Computed values

tetragonal Rh$_{5}$CuGa$_{4}$ intermetallic (P4/mmm)
functional: r2SCAN
bare Drude plasma energy: 4.26 eV
lowest principal unscreened plasma frequency: 3.67 eV
ħω of the lowest plasmon: 19.53 eV
total solar absorptance of an opaque surface: 44 %
luminous transmittance T$_{lum}$ for a 10 nm thin film: 26 %
hyperbolic bandwidth: 0.00 eV

triclinic Mg$_{3}$Fe$_{3}$P$_{4}$O$_{16}$ (P1)
functional: r2SCAN+U shifted to the HSE06 gap
static refractive index n(0): 1.62
high-frequency dielectric constant ε$_{∞}$: 2.63
index of refraction n for 589 nm light: 1.64
long-wavelength birefringence: 0.027
optical anisotropy Δn (589 nm): 0.029
constringence: 58

Ca2Al3Ge (R-3m)
functional: r2SCAN
volume: 20.7 Å³/atom

ZnInGaSe3S (P1)
functional: r2SCAN+rVV10
shear modulus: 23.3 GPa
Young's modulus (Y): 59.2 GPa
Poisson ratio (ν): 0.27
volumetric mass density: 4.99 g/cc
bulk modulus B: 42.7 GPa
elastic anisotropy index Aᵁ: 1.1

BaAu5Sn2 (Immm)
functional: r2SCAN
g(E$_{F}$): 0.36 per eV per atom

orthorhombic Ca$_{2}$NiRhGa intermetallic (Imm2)
functional: r2SCAN
bare Drude plasma energy: 4.74 eV
lowest principal unscreened plasma frequency: 3.57 eV
ħω of the lowest plasmon: 7.91 eV
Q$_{LSP}$ (−ε′/ε″) at 633 nm: 0.04
total solar absorptance of an opaque surface: 43 %
luminous transmittance T$_{lum}$ for a 10 nm thin film: 34 %

Sr2Au4Zn3In (P-4m2)
functional: r2SCAN
450 nm reflectance: 71 %
550 nm reflectance: 71 %
633 nm reflectance: 71 %
650 nm reflectance: 72 %

monoclinic terbium chromium nitride (Tb$_{2}$CrN$_{4}$) (P2$_{1}$/m)
functional: r2SCAN shifted to the HSE06 gap
static refractive index n(0): 2.74
high-frequency dielectric constant ε$_{∞}$: 7.50
index of refraction n for 589 nm light: 2.98
long-wavelength birefringence: 0.140
optical anisotropy Δn (589 nm): 0.190
direct absorption edge (α = 1 μm⁻¹): 2.73 eV